Computed values

CuNb3O8 (space group C2/c)
functional: HSE06
ΔH_f: -2.43 eV/atom

K2CaMg2Te4 (space group C2/m)
functional: PBEsol
ΔH_f: -1.12 eV/atom

SrPtZn2Ga (space group Imm2)
functional: r2SCAN+SOC
ΔH_f: -0.57 eV/atom

Sr2CdO3 (space group P-3m1)
functional: r²SCAN
ΔH_f: -2.42 eV/atom

Hf2TiGeC4 (space group P3m1)
functional: optB88-vdW
ΔH_f: -0.20 eV/atom

Mo2RhC (space group P63/mmc)
functional: AM05
remark: doubtful: it includes the strain energy of another functional's geometry
ΔH_f: -0.09 eV/atom

NbPtCu2 (space group P4/mmm)
functional: OFR2
ΔH_f: -0.01 eV/atom

Li2Ga2Se3S (space group C2)
functional: r²SCAN
ΔH_f: -1.09 eV/atom